At the PBE0-D3(BJ) on r2SCAN+rVV10 geometries level, the reaction Si-O + CH3OH → Si-OCH3 + H-O of one molecule with one Si-O bond in vitreous HfSiO<sub>4</sub> (one reaction site chosen for a low transition state: 1.62 Å bond, attacked Si 4-fold coordinated by O, leaving O linked to 1 Si and 2 Hf, making angles of 93° and 171° with the bond) (remark: a learned potential made the glass; the attacked bond doesn't fully break) shows a calculated product-state energy gap of the cell at the Gamma point of 6.76 eV. At the PBE0-D3(BJ) on r2SCAN+rVV10 geometries level, the reaction Si-O + HBr → Si-Br + H-O of one molecule with one Si-O bond in vitreous La<sub>2</sub>Si<sub>2</sub>O<sub>7</sub> (a single 1.7 Å bond, picked for its low product energy, between the attacked Si (bound to 4 O) and the leaving O (bound to 2 Si, bond angle 140°)) (remark: a learned potential made the glass; the molecule splits at another bond first) shows a calculated product-state energy gap of the cell at the Gamma point of 6.87 eV. At the PBE0-D3(BJ) on r2SCAN+rVV10 geometries level, the reaction Zr-O + H2 → Zr-H + H-O of one molecule with one Zr-O bond in vitreous Zr<sub>2</sub>Al<sub>2</sub>O<sub>7</sub> (one typical reaction site, bond length 2.21 Å, first shell of the attacked Zr: 7 O, of the leaving O: 2 Al and 1 Zr at 97° and 139° to the bond) (remark: a learned potential made the glass; the attacked bond doesn't fully break) shows a calculated product-state energy gap of the cell at the Gamma point of 5.76 eV.